## Co<sub>3</sub>WN<sub>5</sub> in No. 157
r2SCAN results
largest site-resolved magnetic moment: 1.07 Bohr magnetons
saturation magnetization: 0.00 T
unsigned degree of spin polarisation at E<sub>F</sub>: 0.00 %
energetic preference for ferromagnetism over the lowest-lying alternative ordering: -16 meV per magnetic atom

## Li3Mg2Ni2RuO8 in Fmm2
r2SCAN+U results
decomposition energy (negative if stable): 22 meV per atom

## ScBeAlC2 in P3m1
r2SCAN results
formation enthalpy: -0.54 eV/atom

## Ba3CuRu2O9 in Cmcm
HSE06 results
computed energy gap: 2.64 eV

## Ca<sub>2</sub>RuO<sub>5</sub> in No. 15
r2SCAN results
atomic volume: 12.8 Å³/atom

## LiMnMoO<sub>4</sub>F in No. 9
a test of r2SCAN's magnetic order (no splitting calculated) results
remark: not an altermagnet
average altermagnetic spin splitting (HSE06): 0.000 eV

## Nb4MnC2 in Cmcm, double counting: fixed, bands: pbesol, kelvin: 600
PBEsol+DMFT at 600 K with a fixed double counting results
magnetic-ion PDOS normalized to the total DOS at the poorer DMFT gap edge (0 when the gap is absent or determined by a wide band): 0.00 %

## ScFe<sub>4</sub>Al<sub>8</sub> in No. 139
r2SCAN results
computed energy gap: 0.00 eV

## monoclinic N2O4 in P21/c, (100) surface
r2SCAN+rVV10 results
IP: 7.80 eV

## orthorhombic Nb5CuB3 in No. 59
r2SCAN results
net magnetic moment μ: 0.00 Bohr magnetons per atom

## NaPtBi in No. 194
LDA results
net magnetic moment μ: 0.00 Bohr magnetons per atom

## LaPtAl in P-6m2
the RPA on formation and cohesion (on r2SCAN's orbitals) results
RPA-calculated E<sub>form</sub>: -0.95 eV/atom

## Cu<sub>3</sub>Cr<sub>2</sub>F<sub>17</sub> in No. 13
r2SCAN+U+rVV10 results
atomic volume: 11.2 Å³/atom

## CaAlC<sub>2</sub> in No. 2
r2SCAN+rVV10 results
theoretical density: 2.89 g/cm3
decomposition energy (negative if stable): 61 meV per atom
DOS at E<sub>F</sub>: 0.04 per eV per atom

## CuSc2O4 in C2/c
r2SCAN results
theoretical density: 4.23 g/cm3
decomposition energy (negative if stable): 45 meV per atom
cohesion energy: 6.26 eV/atom

## Zn<sub>2</sub>CrS<sub>4</sub> in No. 160
r2SCAN+rVV10 results
formation enthalpy: -0.79 eV/atom